MgCuInS3 (Cm) / MACE-MPA-0 (machine-learned potential) / heat of formation: -0.8 eV per atom